Calculated properties

GGA-PBEsol predicts that orthorhombic caesium lead bromide(010) (film thickness 9.1 Å) has a CBM depth below vacuum of 2.74 eV.
GGA-PBEsol gives CrZr4N5(010) (Immm) (film thickness 4.5 Å) a calculated energy gap of 0.00 eV.
MACE-MPA-0 (machine-learned potential) predicts that half-Heusler FeTaSb (F-43m) has a volume of 17.2 Å³ per atom.
GGA-PBE gives wurtzite gallium monophosphide(11-20) (P63mc) (film thickness 7.8 Å) a γ_surf of 0.65 J m-2. As measured, GaP (zinc-blende, F-43m) has a surface energy of 1.9 J/m² ((110) face).
GGA-PBE predicts that TaScC2(11-20) (R-3m) (film thickness 9.5 Å) has a vacuum work function of 3.68 eV.
DFT-LDA gives the (100) surface of Zr2SiGe (Pmn21) (5.7 Å film) an average DOS within approximately ±0.2 eV of the Fermi level of 0.419 states/eV per atom.
TPSS predicts that a neutral N vacancy in MoN (P63/mmc) (32-atom cell, N-rich) (remark: doubtful: it includes the strain energy of another functional's geometry) has an E_form of 1.19 eV.
WC predicts that CoNiSi2 (Pmn21) has a volume of 11.7 Å³ per atom.